Simulation summary

Crystal	Symmetry	Functional	Remark	E_f [eV per atom]
ordered Mg0.75Zn0.25O	R-3m	GGA-PBEsol	-	-2.46
MgZnO2	Pmc21	MS2	doubtful: it includes the strain energy of another functional's geometry	-2.02
ordered In0.25Ga0.75Se	Pm	DFT-LDA	doubtful: it includes the strain energy of another functional's geometry	-0.51
Ag5CuSn2	P21/m	BLYP	doubtful: it includes the strain energy of another functional's geometry	0.21
orthorhombic LaLuO3	-	GGA-PBE	-	-3.58
SnSi3Ge2C2	Cm	GGA-PBE	doubtful: it includes the strain energy of another functional's geometry	0.46
Ta3Nb2Si4C	Imm2	GGA-PBEsol	-	-0.19
Cs2H2SeSO8	Pc	SevenNet-0 (machine-learned potential)	-	-1.39